Computed values

crystal & space group & case & functional & remark & result \\
\hline
β-ZrF4(100) with one added ZrF4 unit & - & reaction Zr* + F* + Hhfac(g) → Zr(hfac)* + HF(g) at the added Zr atom (originally bonded to 6 F), 1.54 nm² cell & RPBE//r²SCAN+rVV10 & not checked against measurements & reaction energy of the ligand's uptake 0.30 eV \\
gas-phase reaction SiCl3(NSi2H6) → SiCl3 + NSi2H6 & - & NSi2H6: disilylamido & a collision-limit estimate on CCSD(T)//PBE0-D3(BJ) & not checked against measurements & log10 of an upper bound on the high-pressure rate constant in s⁻¹ (200 °C) -33.8; log10 of an upper bound on the high-pressure rate constant in s⁻¹ (300 °C) -24.4; log10 of an upper bound on the high-pressure rate constant in s⁻¹ (400 °C) -17.8 \\
gas-phase ion-pair formation e⁻ + PMe3 → PMe2⁺ + CH3⁻ + e⁻ & - & - & B2GP-PLYP-D3(BJ)//ωB97X-D3(BJ) & not checked against measurements & thermochemical threshold energy at 0 K 10.98 eV \\
ZrB2 & P6/mmm & Ru migration by the vacancy mechanism, on Zr's site, paired with a vacancy of Zr & r2SCAN & - & Bader charge of Ru (at the transition state) -0.08 e; magnetic moment of Ru (at the transition state) 0.15 μB; relaxation volume (at the transition state) -1.7 Å³; shortest Ru-B distance (at the transition state) 2.30 Å; shortest Ru-Zr distance (at the transition state) 2.61 Å \\
non-defect O atom near the interface of a-InGaZnO$_4$ with an a-SiO$_2$ overlayer & - & 4.3 Å into the amorphous InGaZnO4 from interface 2, total charge +1, reaction: O-H → H on another O, sought towards the channel's middle & HISS & one path at one site in one model; not checked against measurements & forward barrier 0.42 eV \\
SiO$_2$/Si$_{0.75}$Ge$_{0.25}$(001) strained to Si & - & interstitial H (charge +1; 3.8 Å into the Si0.75Ge0.25 from the interface; nearest its centre are H at 0.0 Å, Si at 1.6 Å and Si at 1.6 Å) in a stack & PBEsol on HSE06 geometries & atoms' shifts narrowly missed their lab check; one small model of the interface; the alloy is an ordered stand-in & initial-state Si 2p binding-energy shift caused by the defect (mean over 2 atoms 1.6 Å from the defect's centre) 0.91 eV; initial-state Si 2p binding-energy shift caused by the defect (mean over 2 atoms 3.0 Å from the defect's centre) 0.39 eV; initial-state Si 2p binding-energy shift caused by the defect (one atom 3.1 Å from the defect's centre) 0.41 eV; initial-state Ge 2p binding-energy shift caused by the defect (one atom 3.1 Å from the defect's centre) 0.36 eV; initial-state Si 2p binding-energy shift caused by the defect (one atom 3.2 Å from the defect's centre) 0.34 eV; initial-state Ge 2p binding-energy shift caused by the defect (one atom 3.2 Å from the defect's centre) 0.38 eV \\
3C-SiC & - & carbon-site zirconium, q = +2, Zr relaxed into a vacancy–Zr_i-like complex, phonon–electron scattering omitted, n$_{def}$ = 1 × 10^20 cm^-3 & r²SCAN + T-matrix and Boltzmann transport & this method missed its lab check on dopants that give free carriers; the defect's scattering is probably a little low; may not be converged in the phonon mesh & lattice thermal conductivity at 300 K (with only the defect's force-constant change) 199 W/(m K) \\
β-Si3N4 & P63/m & Al on Si's site next to interstitial O, charge 0, spin 1/2, about C1 symmetry, nucleus: Si with 4 N at 1.73 to 1.74 Å, 3.29 Å from the atom with the most spin & DD-PBE0 on HSE06 geometries & - & net spin on the atom (in its Voronoi cell) 0.006 electrons \\
monoclinic ZrO2 & P21/c & Cl on O's site next to a vacancy of O, charge -2, spin 1/2, on the O site with 4 Zr at a mean 2.21 Å and the O site with 3 Zr at a mean 2.09 Å, about C1 symmetry, nucleus: Zr with 6 O at 2.10 to 2.30 Å, with the most spin & r²SCAN on HSE06 geometries & not checked against measurements & quadrupole coupling eQVzz/h of ⁹¹Zr -31.2 MHz \\
formation of W(O)$_2$F(OH) and W(O)$_2$(OH)$_2$ from HF and W(O)$_2$(OH)(OW(O)$_2$(OH)) in an aqueous medium & - & 1 mol dm⁻³ in pure water, undissociated forms, no explicit solvent & DLPNO-CCSD(T)/CBS//B3LYP-D4 plus ωB97M-V/SMD solvation & checked against only a few measurements; the continuum hydrates HF too weakly & Gibbs energy of reaction at 25 °C 1.3 kJ/mol \\
Sb–La pair (neutral atoms, isolated) & - & lowest electronic state found, head-on collision, vs. center-of-mass energy & scalar-relativistic MP2 & not checked against measurements & distance of closest approach (at 1 eV) 2.176 Å; distance of closest approach (at 3 eV) 2.088 Å; distance of closest approach (at 10 eV) 1.899 Å; distance of closest approach (at 30 eV) 1.639 Å; distance of closest approach (at 100 eV) 1.310 Å; distance of closest approach (at 300 eV) 1.018 Å \\
Sn(NMe2)4 adsorbed on a free monolayer of MoS2, with one top S in 16 missing & - & 0.72 intact molecules per nm² & RPBE-D3//r²SCAN+rVV10 & not checked against measurements & adsorption energy (negative if bound) -0.87 eV \\